Computed values

optPBE-vdW gives the (11-20) surface of SrCuSb [P63/mmc] (8.9 Å film) an electron affinity of 3.13 eV.
r2SCAN+D3(BJ) gives a two-dimensional structure of monoclinic Hf3Zr2S8Te2 [Cm] (1-layer) an electron affinity of 5.03 eV.
DFT (r2SCAN) predicts that the (010) surface of In2GaP2Sb [Imm2] (12.5 Å film) has an electron affinity of 3.72 eV.
hybrid DFT (HSE06) predicts that the orthorhombic Li-Ca-Bi compound LiCaBi (100) surface [Pnma] (11.5 Å slab) has an electron affinity of 2.80 eV.
hybrid DFT (HSE06) gives the (001) face of cubic NaReF6 (sodium rhenium fluoride) [Fm-3m] (4.2 Å slab) (remark: doubtful) an electron affinity of 5.43 eV.
N12-SX predicts that the (100) face of tetragonal AgCuIn2Te4 (silver copper indium telluride) [I-42m] (15.8 Å slab) has an electron affinity of 4.58 eV.
DFT (r2SCAN) predicts that the tetragonal MgAg2GeS4 (100) surface [I-4] (8.5 Å slab) has an electron affinity of 4.52 eV.
HSE03 gives a two-dimensional structure of triclinic PdSe6I2 [P-1] (number of layers: 4) an electron affinity of 4.52 eV.
DFT (PBEsol) gives the rhombohedral Ca2NBr (11-20) surface [R-3m] (3.7 Å slab) an electron affinity of 1.84 eV.
hybrid DFT (HSE06) gives the (110) surface of BaCa3Se4 [P4/mmm] (12.2 Å film) an electron affinity of 1.97 eV.
HSE12 gives the monoclinic SrSeO3 (100) surface [P21/m] (8.4 Å slab) an electron affinity of 0.71 eV.
TM gives a sheet of WReS4 [P-1] (2 layers) an electron affinity of 5.62 eV.
r2SCAN+D3(BJ)-ATM gives a two-dimensional structure of In7GaSe5S3 (remark: doubtful) an electron affinity of 4.18 eV.
DFT (r2SCAN) predicts that the orthorhombic Rb2PdF3Cl (110) surface [Amm2] (3.5 Å slab) has an electron affinity of 2.85 eV.
DFT (LDA) predicts that a two-dimensional structure of monoclinic ZrSn2S5Se [Cm] (number of layers: 2) has an electron affinity of 5.89 eV.
r2SCAN+D4 gives the tetragonal ordered Mg0.2Cd0.8O (110) surface [I4/mmm] (4.6 Å slab) an electron affinity of 4.14 eV.
hybrid DFT (HSE06) predicts that the (101) face of tetragonal BaPbCl4 (barium lead chloride) [P4/mmm] (12.2 Å slab) has an electron affinity of 3.41 eV.
DFT (r2SCAN) gives the (010) face of orthorhombic K2AuCoO4 (potassium gold cobalt oxide) [Amm2] (11.1 Å slab) an electron affinity of 2.97 eV.
DFT (r2SCAN) predicts that the (11-20) face of rhombohedral Rb4BeP2 (rubidium beryllium phosphide) [R-3m] (5.7 Å slab) has an electron affinity of 0.95 eV.
MS2 gives the (110) face of monoclinic Ag2PbBr4 (silver lead bromide) [C2/m] (12.7 Å slab) an electron affinity of 3.55 eV.
DFT (PBEsol) predicts that the chalcopyrite ZnSnN2 (110) surface (6.7 Å slab) has an electron affinity of 4.84 eV.
SOGGA predicts that the (11-20) face of trigonal RbLiSnF6 (rubidium lithium tin fluoride) [P312] (10.8 Å slab) has an electron affinity of 4.21 eV.
SCAN+rVV10 predicts that the tetragonal GeTe2 (110) surface [I-42d] (20.5 Å slab) has an electron affinity of 4.80 eV.
HSE12s gives a neutral Se vacancy in a sheet of Mg2SeI2 (35-atom cell) an electron affinity of 3.25 eV.
N12-SX gives the hexagonal YAlCO (11-20) surface [P63mc] (5.1 Å slab) an electron affinity of 2.16 eV.
HISS gives a neutral Pt-site vacancy in a sheet of PtTeCl2 (32-atom supercell) (remark: doubtful) an electron affinity of 5.63 eV.
DFT (r2SCAN) predicts that Cl incorporated on the Se sublattice (site 2 of 2) in a sheet of Mo4S5Se2Te (substituted fraction x = 1/8) (remark: doubtful) has an electron affinity of 3.98 eV.
HISS predicts that the monoclinic ordered In0.25Al0.75P (010) surface [Cm] (7.9 Å slab) has an electron affinity of 3.54 eV.
mBEEF predicts that a two-dimensional structure of trigonal Y2GeCl2 [P-3m1] (1-layer) has an electron affinity of 4.16 eV.
BEEF-vdW gives a two-dimensional structure of WMoVSe6 (tungsten molybdenum vanadium selenide) an electron affinity of 5.40 eV.
DFT (LDA) predicts that the (10-10) face of trigonal CdGa2HfO6 (cadmium gallium hafnium oxide) [P-3m1] (5.9 Å slab) has an electron affinity of 4.53 eV.
DFT (r2SCAN) predicts that the tetragonal ordered Rb2S0.5Se0.5 (101) surface [P4/mmm] (18.0 Å slab) has an electron affinity of 0.86 eV.